Computed values

Calculations on ScAlN2 (P4/mmm) ((001) in-plane biaxial strain of +1.6%, no out-of-plane cell relaxation) with PBEsol yield a lowest ω_opt(Γ) (< 0 if imaginary) of 124.7 cm^-1.
With PBEsol, we obtain for GaAlP2 (P-4m2) (+3% strain applied along the [100] axis) a lowest ω_opt(Γ) (< 0 if imaginary) of 118.9 cm^-1, a κl,avg (300 K) of 43.55 W/mK, an in-plane (⊥ c) lattice thermal conductivity at 300 K of 47.18 W/mK, a κph ∥ c at 300 K of 36.28 W/mK and a Tr(κL)/3 at 300 K with zero isotopic mass variance of 44.58 W/mK.
Calculations on MgHg4S5 (I-4m2) with PBEsol yield a lowest ω_opt(Γ) (< 0 if imaginary) of 23.87 cm^-1, a κl,avg (300 K) of 1.464 W/mK, an in-plane (⊥ c) lattice thermal conductivity at 300 K of 1.696 W/mK and a Tr(κL)/3 at 300 K with zero isotopic mass variance of 1.477 W/mK.
With PBEsol, we obtain for Ba3CoO6 (C2/m) a lowest ω_opt(Γ) (< 0 if imaginary) of 86.01 cm^-1.
With PBEsol, we obtain for CsRbIn2O2 (Cm) a lowest ω_opt(Γ) (< 0 if imaginary) of 50.47 cm^-1, a direction-averaged optical dielectric constant of 5.861 and a long-wavelength refractive index n∞ averaged over polarisation directions of 2.421.
Calculations on Cs2AuI (P4/mmm) with PBEsol yield a lowest ω_opt(Γ) (< 0 if imaginary) of 37.82 cm^-1, a direction-averaged optical dielectric constant of 4.325, a long-wavelength refractive index n∞ averaged over polarisation directions of 2.080 and a signed birefringence (nε − nω) of 0.000.
Calculations on NaRhTe2 (R-3m) with PBEsol yield a lowest ω_opt(Γ) (< 0 if imaginary) of 90.39 cm^-1.
With SevenNet-0 (machine-learned potential), we obtain for Ti3Mo2Si2C7 (R3m) (under biaxial strain of -1.5% in the (0001) plane) a lowest ω_opt(Γ) (< 0 if imaginary) of 18.64 cm^-1.
With PET-OMat-S (machine-learned potential), we obtain for LaGaAl (P-6m2) a lowest ω_opt(Γ) (< 0 if imaginary) of 80.39 cm^-1.
With r2SCAN, we obtain for Hf2Cr3Pt (R-3m) a lowest ω_opt(Γ) (< 0 if imaginary) of 96.96 cm^-1.
Calculations on SnGeSi (P3m1) ((0001) in-plane biaxial strain of +2%, no out-of-plane cell relaxation) with HSE06 yield a lowest ω_opt(Γ) (< 0 if imaginary) of 50.17 cm^-1.
Calculations on Ca3As2P (P-62m) (+1.5% strain applied along the [0001] axis) with HSE06 yield a lowest ω_opt(Γ) (< 0 if imaginary) of 90.26 cm^-1.
Calculations on Ti4MgC2P (P-6m2) with PET-OMat-S (machine-learned potential) yield a lowest ω_opt(Γ) (< 0 if imaginary) of 105.2 cm^-1.
Calculations on CsH2N (Cm) with r²SCAN+D3(BJ) yield a lowest ω_opt(Γ) (< 0 if imaginary) of 74.50 cm^-1, a direction-averaged optical dielectric constant of 2.749 and a long-wavelength refractive index n∞ averaged over polarisation directions of 1.658.
Calculations on BeZn4Se2Te3 (Cm) with r2SCAN yield a lowest ω_opt(Γ) (< 0 if imaginary) of 49.27 cm^-1.
Calculations on Ga5PAs2Sb2 (Imm2) (on the lattice of In5PAs2Sb2) with PBEsol yield a lowest ω_opt(Γ) (< 0 if imaginary) of 53.60 cm^-1.
Calculations on Y2CuAl3 (Cm) with PBEsol yield a lowest ω_opt(Γ) (< 0 if imaginary) of 86.67 cm^-1, an electron-phonon interaction constant lambda of 0.427 and an electronic mean free path at T = 300 K of 4.266 nm.
Calculations on Mg2Zn2S3Se (P3m1) with r2SCAN yield a lowest ω_opt(Γ) (< 0 if imaginary) of 43.66 cm^-1.
With r2SCAN, we obtain for Sc3RuAg2 (P4/mmm) (uniaxially strained by +2% along [001], zero transverse strain) a lowest ω_opt(Γ) (< 0 if imaginary) of 73.43 cm^-1.
Calculations on Ba2ReH7 (Cm) with PBEsol yield a lowest ω_opt(Γ) (< 0 if imaginary) of 48.43 cm^-1.
Calculations on Ca3PBr3 (Pm-3m) (-1.5% strain applied along the [001] axis) with LDA yield a lowest ω_opt(Γ) (< 0 if imaginary) of 31.91 cm^-1.
Calculations on Hf3Au2 (I4/mmm) with PET-OMAD-S (machine-learned potential) yield a lowest ω_opt(Γ) (< 0 if imaginary) of 79.47 cm^-1.
With PBE0, we obtain for Cs2CdCl2Br2 (I4/mmm) a lowest ω_opt(Γ) (< 0 if imaginary) of 37.85 cm^-1.
With r²SCAN+rVV10, we obtain for Ba3Bi2Se6 (R-3m) (at the lattice parameters of Sr3Bi2Se6) a lowest ω_opt(Γ) (< 0 if imaginary) of 30.30 cm^-1.
With MACE-MPA-0 (machine-learned potential), we obtain for Ca2Ga3 (Immm) a lowest ω_opt(Γ) (< 0 if imaginary) of 48.16 cm^-1.
Calculations on BeZn3TeS3 (R3m) with PET-MAD-S 1.6 (machine-learned potential) yield a lowest ω_opt(Γ) (< 0 if imaginary) of 82.67 cm^-1.
With PET-MAD-S 1.6 (machine-learned potential), we obtain for θ-TaN ((10-10) in-plane biaxial strain of +1.5%, no out-of-plane cell relaxation) a lowest ω_opt(Γ) (< 0 if imaginary) of 451.0 cm^-1.
With r2SCAN, we obtain for LaInTe2 (R3m) (+1% strain applied along the [11-20] axis) a lowest ω_opt(Γ) (< 0 if imaginary) of 41.38 cm^-1, a direction-averaged optical dielectric constant of 9.441 and a long-wavelength refractive index n∞ averaged over polarisation directions of 3.073.
Calculations on ScInS3 (R3c) with r2SCAN yield a lowest ω_opt(Γ) (< 0 if imaginary) of 79.85 cm^-1, a direction-averaged optical dielectric constant of 7.672, a long-wavelength refractive index n∞ averaged over polarisation directions of 2.770 and a signed birefringence (nε − nω) of -0.020.
Calculations on ScCu2Sn3 (P6/mmm) (at the lattice parameters of ScCu2Al3) with HSE06 yield a lowest ω_opt(Γ) (< 0 if imaginary) of -132.7 cm^-1.
Calculations on Ba3MgO (Pm-3m) ((001) in-plane biaxial strain of +2%, no out-of-plane cell relaxation) with r2SCAN yield a lowest ω_opt(Γ) (< 0 if imaginary) of -49.17 cm^-1.
With r2SCAN, we obtain for Hg2Zn5S5Te2 (R3m) a lowest ω_opt(Γ) (< 0 if imaginary) of 20.37 cm^-1.